DFT results

A neutral barium vacancy defect (v$_\text{Ba}$) (10-fold site) in Ba$_{3}$InS$_{4}$Cl (I4/mcm, No. 140) (36-atom cell) was studied in RS-DDH, where its net spin moment of the cell equals 2 μB and its largest spin moment on one atom equals 0.212 μB.